Simulation summary

When Si7C (space group I-42m, tetragonal) is calculated with PET-OMat-S (machine-learned potential), the average lattice thermal conductivity at 300 K is 83.23 W/(m·K), the κL perpendicular to c at 300 K is 88.52 W/(m·K), the c-axis lattice thermal conductivity at 300 K is 72.66 W/(m·K) and the isotopically pure lattice thermal conductivity κ_pure at 300 K, averaged over x, y and z is 87.26 W/(m·K).